Calculated properties

Compound, Space group, System, Method, Remark, Result
RbRuF6, R-3m, "(11-20) surface, 11.7 Å film", PBEsol, -, specific surface energy 0.07 J/m^2
Ta3WMo2, P4/mmm, -, vdW-DF, -, N(E) within ~0.2 eV of EF 0.679 states/eV per atom
FeWO4Cl, P4/nmm, "neutral Cl self-interstitial, 28-atom host supercell", r2SCAN+rVV10, not the ground state, net spin magnetic moment per cell 19 μB; largest local spin magnetic moment μ_spin 3.954 μB
CuI3, P-1, "neutral I-site vacancy (site 3 of 3), 32-atom cell, Cu-rich growth conditions", LDA, doubtful: it includes the strain energy of another functional's geometry, E_form 0.78 eV
(100) Sc2Mn2Ga2C surface, C2/m, t_film = 8.7 Å, PBEsol, doubtful, calculated band gap Eg 0.00 eV
NbTe4, C2/c, "Pb replacing Nb, 1 out of 6", PBEsol, -, substitution energy E_sub 2.36 eV
ordered Hf0.5Ti0.5N, R-3m, "O replacing N, 1 out of 14", HSE06, -, N(E) within ~0.4 eV of EF 0.321 states/eV per atom
Au4In2SnSb, I4/mmm, "(100) surface, 14.0 Å film", r2SCAN+D3(BJ)+SOC, -, calculated band gap Eg 0.00 eV
Fe4CoGe2, R-3m, -, HSEsol, -, N(E) within ~0.4 eV of EF 0.302 states/eV per atom; electron spin polarization in an energy window around EF -35.69 %; largest local spin magnetic moment μ_spin 2.986 μB
Y3FeAg, -, "(010)-oriented slab, approximately 8 Å thick, indexed in the ordered unit cell, with Au on the outermost Ag sites", r2SCAN, doubtful, WF 2.96 eV
TiCu2Al, Fm-3m, "Re replacing Cu, 12.5% Re doping", PBEsol, -, N(E) within ~0.4 eV of EF 0.491 states/eV per atom
ordered Hf0.5Zr0.5S0.5Se1.5, Cm, "ultrathin sheet, 2 layers thick", HISS, doubtful, ionization potential 6.63 eV
NbPt9Zn2, P4/mmm, "Al replacing Zn, 1 out of 4", HSE06, -, substitution energy E_sub -1.58 eV
Ca2AlO4, I4/mmm, "Zn substituting for Al, 1 in 5", HSE12, -, N(E) within ~0.4 eV of EF 0.276 states/eV per atom
CsRbKCdF5, Imm2, -, r2SCAN, -, atomic volume 20.3 Å3/atom
(100) Co2NiAl5 surface, I4mm, t_film = 9.9 Å, v2-sregTM, -, WF 4.58 eV
HfW2MoSi7As, Amm2, two dopants in close proximity, PBEsol, doubtful: the reference from which the result counts may be unsound, binding energy Eb of the defect pair (negative for attraction) 0.020 eV
ordered GaTe0.125Se0.875, P1, "P replacing Se (site 3 of 7), 1 out of 14", LDA, doubtful, net spin magnetic moment per cell 0.000 μB; largest local spin magnetic moment μ_spin 0.000 μB
SbAsO3, P21/c, -, LDA, doubtful: it includes the strain energy of another functional's geometry, E_form -1.54 eV per atom
Sc2HfPd3Ge3, Amm2, -, PBEsol, -, E_form -0.95 eV per atom
YSc2InC, P4/mmm, -, PBEsol, -, N(E) within ~0.4 eV of EF 0.372 states/eV per atom; Hill-averaged shear modulus GH 78.22 GPa; polycrystalline Young's modulus (Hill) 185.0 GPa; elastic stiffness c11 204.4 GPa; elastic stiffness c12 56.18 GPa; elastic stiffness c13 33.83 GPa
CaAu4Ag2, I4/mmm, "neutral Ag self-interstitial, pure-element reservoirs, 28-atom supercell", TM, doubtful: it includes the strain energy of another functional's geometry, E_form 2.23 eV
(001) Au6In3Sb2 surface, P21/c, t_film = 9.8 Å, PBEsol, "doubtful: the cells may differ in a second way, such as a distortion that only some of them made, so their differences needn't come from the stated change", N(E) within ~0.2 eV of EF 0.379 states/eV per atom
CaRu2C2, I4/mmm, "neutral Ca-on-Ru antisite, 25-atom cell", r2SCAN, -, average nearest-neighbor outward relaxation at the defect site 0.120 Å; largest host-atom relaxation distance 1.077 Å